Q: What does r2SCAN give for trigonal Y₂Pt₃PdAl₂ (No. 156) (-0.5% uniaxial strain parallel to [0001])?
A: The volume per atom is 18.6 Å³/atom.

Task: estimate the PBEsol result for tetragonal RbAgBr₃ (No. 87) (+3% uniaxial strain parallel to [100]).
Answer: volume per atom 30.2 Å³/atom

Q: What does LDA give for Cu3NiTe4 (P-43m)?
A: The volume per atom is 21.6 Å³/atom.

Task: estimate the r2SCAN result for monoclinic Mg₆Te₅Se (No. 12) (-1.2% uniaxial strain parallel to [010]).
Answer: volume per atom 25.1 Å³/atom